{"compound": "Au4VO4", "space_group": "I-42m", "system": "+1% uniaxial strain along [001]", "method": "MACE-MPA-0 (machine-learned potential)", "volume [Å3/atom]": 16.1}
{"compound": "Ga2Al3NAs4", "space_group": "I-4m2", "method": "GFN1-xTB (tight binding)", "bulk modulus B [GPa]": 63}
{"compound": "Al4AsN3", "space_group": "Cm", "method": "r²SCAN", "DOS within ~0.2 eV of EF [states/eV per atom]": 0.026}
{"compound": "CeLaFe2Ge2", "space_group": "P4mm", "method": "PET-OMat-S (machine-learned potential)", "bulk modulus B [GPa]": 62}